Computed values

(0001) surface of graphite, one impact of a neutral 30 eV Ar atom, incident along the normal, on a line that passes 0.70 Å from C at the top and 0.72 Å from C at the top, slab at 0 K by r2SCAN molecular dynamics (remark: not checked against measurements; one trajectory, not a mean) → kinetic energy of the reflected Ar 2.12 eV, share of its energy that the reflected Ar keeps 7.1 %, exit angle of the reflected Ar (from the normal) 2 degrees, scattering angle of the reflected Ar (from its incident direction) 178 degrees